| Compound | Symmetry | System | Method | Remark | Result |
|---|---|---|---|---|---|
| tungstenite (tungsten disulphide) | P6$_3$/mmc | free-standing 2D crystal, 1 layer | r2SCAN | - | average electron effective mass 0.32 m_0 |
| rhombohedral GaAlO$_3$ | R32 | $\mathrm{Zn_{Ga}}$, 1 in 8 | PBE | doubtful | cell spin magnetic moment 1 μ_B |
| orthorhombic GaAl$_2$PAs$_2$ | Imm2 | - | revPBE+D3(BJ) | - | calculated band gap 1.57 eV |
| cubic PbGe (110) | F-43m | 11.4 Å film | PBE | - | average nearest-neighbor distance ⟨d$_{NN}$⟩ 2.777 Å; film thickness measured between the outermost atomic centers 9.786 Å; shortest interatomic distance 2.750 Å |
| tetragonal Fe$_3$MnPtNi | P4mm | - | LDA | doubtful | electronic density of states near the Fermi level (within about 0.2 eV) 0.945 states/eV per atom; near-E$_F$ spin polarization -3.92 %; largest local magnetic moment (spin contribution) 2.565 μ_B |
| hexagonal CsNaBeF$_4$ | P6$_3$ | - | PBEsol | - | frequency of the highest optical mode at Γ in the computed cell 821.1 cm-1 |
| orthorhombic ScTaAl$_2$ (100) | Pmn2$_1$ | 7.6 Å film | PBE | - | calculated band gap 0.00 eV |
| trigonal Ta$_3$Nb$_3$C$_2$B$_4$ | P-3m1 | $\mathrm{Cl_{C}}$, 1 in 6 | PBEsol | doubtful | energy of substitution 1.03 eV |